First-principles data

When SiF2(CH3)2 adsorbed on Ru(0001) is calculated with RPBE//rev-vdW-DF2 (remark: the same calculation in rev-vdW-DF2 missed its lab check), the adsorption energy (negative if bound) is 0.28 eV and the formation energy (against CH4(g), SiH4(g), HF(g) and H2(g)) is -1.59 eV.
When an isolated pair of neutral N and Si atoms (lowest electronic state found, relative to the separate atoms) is calculated with scalar-relativistic PBE0 (remark: not checked against measurements), the interaction energy (0.9 Å apart) is 37.78 eV, the interaction energy (1 Å apart) is 19.97 eV, the interaction energy (1.1 Å apart) is 8.762 eV, the interaction energy (1.2 Å apart) is 2.055 eV, the interaction energy (1.3 Å apart) is -1.719 eV and the interaction energy (1.4 Å apart) is -3.633 eV.
We ran DFT-LDA on Hf0.5Zr0.5O2:(La,F) in the polar Pca2₁ phase, 6.25% cation-site La and 3.12% anion-site F (cell and ions relaxed to zero stress, single Hf15Zr15La2O62F2 SQS cell, single-domain state, 1 along the long axis, 3 along P measured from the fluorite phase) (remark: not checked against measurements) and found that its piezoelectric constant d33 is -3.3 pm/V, its piezoelectric constant d31 is -1.4 pm/V, its piezoelectric constant d32 is -1.6 pm/V, its piezoelectric constant d15 is -1.8 pm/V, its piezoelectric constant d24 is 9.5 pm/V and its piezoelectric constant d33,f of a clamped film (along c) is -4.44 pm/V.
When the aqueous cleavage of the Si-N bond of Si(SiH3)(NH2)2-NHSiH3 (a cluster model of silicon-rich nitride) by HF with H3O⁺ (3 extra explicit H2O, [preassociated etchant] = 1 M, associative mechanism) is calculated with r2SCAN-D4/SMD//B3LYP-D4 (remark: this method missed its lab check; in ωB97M-V/SMD it lies below a neighboring minimum, so is no barrier from that side), the Gibbs energy of the first transition state relative to the separated reactants (Si-F forms, 25 °C) is -15.7 kJ/mol and the Gibbs energy of the third transition state relative to the separated reactants (H transfer, 25 °C) is -73.9 kJ/mol.
When the aqueous conversion of [Sr(C6H5O7)(H2O)5]⁻ (dodecahedral, singlet, ligand bound by 1 alcohol OH and 2 carboxyl O, protonated at coordinated alcohol O) to [Sr(C6H5O7)(H2O)6]⁻ (square antiprismatic, singlet, ligand bound by 2 carboxyl O, protonated at alcohol O) (balanced by liquid water; ligand, in any protonation state: citrate) is calculated with ωB97M-V/SMD//B3LYP-D4 with no outer waters (remark: not checked against measurements), the standard Gibbs energy change at 25 °C is 14.7 kJ/mol.
We ran r2SCAN meta-GGA on a silver-on-gallium substitution (Ag(Ga)) in GaN (gallium nitride) (spin-polarized, total moment 1 μB at charge state -1 and 0 μB at charge state -2, not the lowest-energy structure but a metastable one at charge state -1) (remark: this method missed its lab check) and found that its transition level above valence band (-1/-2) is 1.51 eV and its transition level below conduction band (-1/-2) is 0.86 eV.
We ran HSE06 hybrid DFT on B on C's site next to B on C's site in 4H-SiC in P63mc (4H polytype, charge +1, spin 1/2, on the quasi-cubic site of C and the quasi-cubic site of C, about C1 symmetry, nucleus: C with 4 Si at 1.84 to 1.91 Å, 3.12 Å from the atom with the most spin) (remark: probably depends on the cell's size) and found that its principal ¹³C hyperfine value (smallest in size) is -0.41 MHz, its principal ¹³C hyperfine value (middle in size) is -1.08 MHz, its principal ¹³C hyperfine value (largest in size) is 15.7 MHz and its core-polarization part of the isotropic ¹³C hyperfine coupling is -5.93 MHz.
When the germanium-arsenic pair (Ge(Si)–As(Si)) in Si (silicon) (charge +1, atom: Ge with 3 Si at 2.39 to 2.40 Å and 1 As at 2.48 Å, part of the defect) is calculated with HSE06 ΔSCF on r2SCAN geometries (remark: such values missed their lab check; one k-point can split like atoms by about 0.3 eV), the core-level Ge 2p binding-energy shift (relative to Ge on Si's site at charge 0) is 0.75 eV.
We ran r2SCAN+rVV10 on the reaction Sc-O + H2O → Sc-OH + H-O of one molecule with one Sc-O bond in non-crystalline Sc2O3 (for a single typical 2.04 Å bond, target Sc 5-fold coordinated by O, leaving O 4-fold by Sc at 88°, 89° and 134° to the bond) (remark: this method missed its lab check on reaction energies; a learned potential made the glass; other bonds change too; the search is unsure in glasses with a metal; the molecule falls apart with no barrier; the attacked bond doesn't fully break) and found that its free energy of reaction (each gas at 1 bar, 25 °C) is 1.17 eV, its free energy of reaction (each gas at 1 bar, 400 °C) is 1.84 eV and its free energy of reaction (each gas at 1 bar, 900 °C) is 2.70 eV.
When the gas-phase dissociative ionization e⁻ + W(CO)5(PH3) → W(CO)5 + PH3⁺ + 2 e⁻ is calculated with PBE0-D3(BJ)//ωB97X-D3(BJ) (remark: not checked against measurements), the thermochemical threshold energy at 0 K is 11.46 eV.
We ran optB88-vdW//rev-vdW-DF2 on the reaction RhF6(g) + 3 H2O(g) → Rh(s) + 3/2 O2(g) + 6 HF(g) (remark: this method missed its lab check, putting depositions too far uphill) and found that its electronic reaction energy is 0.22 eV, its reaction free energy with each gas at 1 bar (200 °C) is -2.29 eV, its reaction free energy with each gas at 1 bar (300 °C) is -2.78 eV and its reaction free energy with each gas at 1 bar (400 °C) is -3.26 eV.
When ZrCp(NMe2)3 adsorbed on bare W(110) (coverage 0.88 per nm², intact) is calculated with rev-vdW-DF2 (remark: the same calculation in r2SCAN+rVV10 missed its lab check), the adsorption energy (negative if bound) is -3.33 eV.
When an isolated pair of neutral H and F atoms (lowest electronic state found, relative to the separate atoms) is calculated with scalar-relativistic LDA (remark: not checked against measurements), the interaction energy (0.6 Å apart) is 0.915 eV, the interaction energy (0.7 Å apart) is -4.199 eV and the interaction energy (0.8 Å apart) is -6.327 eV.
When an O atom (bonded to 3 In and 1 Zn; 3.30 Å from the defect) at an O vacancy (charge 0; the missing O was bonded to 2 In and 2 Zn; nearest metals Zn at 1.6 Å, In at 2.0 Å, Zn at 2.1 Å, In at 2.3 Å and Zn at 3.4 Å) in amorphous In-Zn oxide (In:Zn = 1:1) is calculated with HSE06 on r2SCAN geometries (remark: such values missed their lab check; a learned potential made the glass; it may ionize in a larger cell), the quadrupole coupling C_Q of ¹⁷O is -2.07 MHz.
We ran HSE06 hybrid DFT on wurtzite AlN with La on 16.7% of the cation sites, with the dopants filling adjacent basal planes in turn (stress-free, Al40La8N48 cell, single domain) (remark: not checked against measurements) and found that its piezoelectric constant e33 is 1.22 C/m², its piezoelectric constant e31 is -0.47 C/m², its piezoelectric constant e15 is -0.70 C/m² and its piezoelectric constant e31,f of a clamped film is -0.92 C/m².
When the ligand transfer F* + TiCl4 → Cl* + TiFCl3, which hands Cl to a top Al atom (originally bonded to 6 F) on α-AlF3(01-12) at its sixfold site (1.92 nm² cell) is calculated with transition-state theory on RPBE//r2SCAN+rVV10 (remark: r2SCAN+rVV10 missed its lab check on barriers; a higher saddle may lie on the way; a lower path may exist; the products lie above the transition state), the log10 of the rate of crossing the barrier in s⁻¹ (from the gas at 1 Torr, per free site, 250 °C) is -9.4 and the log10 of the rate of crossing the barrier in s⁻¹ (from the gas at 1 Torr, per free site, 350 °C) is -7.7.